{"compound": "Sr2MgBiSb", "space_group": "Cmc2_1, no. 36", "method": "r²SCAN+rVV10 and r²SCAN", "elastic constant C44 [GPa]": 16.3, "elastic constant C55 [GPa]": 28.0, "elastic constant C66 [GPa]": 30.6}
{"compound": "InAlSb2", "space_group": "P-4m2, no. 115", "method": "r²SCAN", "refractive index n_⊥ for polarisation normal to c": 3.463, "n (E ∥ c)": 3.457}